Calculated properties

[time-dependent r2SCAN] Ce3MnC3 (Cmcm, no. 63): main peak of electron energy loss by TDDFT = 31.4 eV